Simulation summary

[r²SCAN+rVV10] LaF3(0001), ligand transfer F* + HI → I* + HF, which hands I to a top La atom (originally bonded to 9 F), 1.33 nm² cell (remark: this method missed its lab check on barriers; a higher saddle may lie on the way; a lower path may exist; other bonds change too; the saddle may be that of another motion): activation barrier (from the adsorbed state) = 0.02 eV, transition-state energy (relative to the separated reactants) = -0.36 eV, reverse barrier (from the adsorbed products) = 0.35 eV
[r²SCAN molecular dynamics] surface-chlorinated monoclinic HfO2(-111), Cl coverage 2.3 terminal + 6.9 bridging per nm², recoil ejection of O from the surface, 25° off-normal (outward) kick at a random open azimuth to the O with 3 O-Hf bonds to the surface, height 2.20 Å below the highest atom, 11.75 eV, one trajectory, 1.31 nm² cell, 0 K: force pulling the O back (at 5.37 fs) = 4.36 eV/Å, force pulling the O back (at 10.55 fs) = 7.79 eV/Å, force pulling the O back (at 17.28 fs) = 3.37 eV/Å, force pulling the O back (at 27.72 fs) = 1.79 eV/Å, force pulling the O back (at 42.41 fs) = 0.34 eV/Å, force pulling the O back (at 54.99 fs) = 0.13 eV/Å
[r²SCAN+rVV10] polar orthorhombic (Pca21) ZrO2 with Y on 6.25% of the cation sites and Mo on 3.12% of the cation sites, stress-free, single Zr29Y2MoO64 special quasirandom structure, collective polarization reversal through the nonpolar tetragonal intermediate: mean travel of the anions relative to the cations = 0.566 Å, effective charge of an anion over its travel = -1.97 e
[PBE0-D3(BJ)//ωB97X-D3(BJ)] the reactant complex of the gas-phase protolysis TiBr4 + CH3SH → Ti(CH3S)Br3 + HBr, singlet (remark: not checked against measurements): enthalpy at 298 K relative to the separated reactants = -37.9 kJ/mol